Computed values

According to optB88-vdW, the (100) PtPdSi surface in C2/m, No. 12 (thickness t = 13.1 Å) (remark: doubtful: it includes the strain energy of another functional's geometry) has a surface energy σ of 1.39 J/m².

At the DFT-PBE level, TiVW2N2 in Imm2, No. 44 shows an average DOS within approximately ±0.2 eV of the Fermi level of 0.490 states/eV per atom.